Task: estimate the HSE06 result for cubic Ge5HfN8 (space group F-43m) (remark: doubtful: it includes the strain energy of another functional's geometry).
Answer: alloy formation enthalpy from the Fd-3m parent compounds Ge3N4 and Hf3N4 108.3 meV atom⁻¹